First-principles data

| Compound | Space group | Case | Theory | Remark | Result |
|---|---|---|---|---|---|
| K2CaIBr3 | Cm | +3% uniaxial strain along [010] | r²SCAN | - | strain energy Es 2.886 meV atom⁻¹; axial stress under uniaxial loading (tensile positive) 0.872 GPa |
| AlTe | R3m | - | r²SCAN+D3(BJ) | doubtful: two programs disagree under rev-vdW-DF2 | c-axis component of the lattice thermal conductivity tensor at 300 K 1.578 W/m-K |
| BaLaCuS2Te | Cmcm | - | GGA-PBEsol | doubtful | static dielectric constant 14.3 |
| RbKNaBi | F-43m | - | MACE-MPA-0 (machine-learned potential) | - | bulk modulus B 16 GPa |